{"formula": "In4Ga3As7", "sg": "R3m", "xc": "SevenNet-l3i5+D3(BJ) (machine-learned potential)", "Hill-averaged shear modulus G_H [GPa]": 24.48, "VRH Young's modulus [GPa]": 64.30, "stiffness matrix element C11 [GPa]": 93.13, "stiffness matrix element C12 [GPa]": 40.32, "stiffness matrix element C13 [GPa]": 37.80, "stiffness matrix element C33 [GPa]": 98.28}